Computed values

At the r²SCAN level, AgW23N48 [C2] (remark: the magnetic order is undecided) shows a net spin moment of 0.04 μB/atom.
According to r²SCAN, ZnTi2N [R-3m] has a net spin moment of 0.00 μB/atom.
At the r²SCAN level, Ru3Ta2Ce [P4/mmm] shows a net spin moment of 0.00 μB/atom.
According to r²SCAN, TiHfN [P4/nmm] has a net spin moment of 0.00 μB/atom.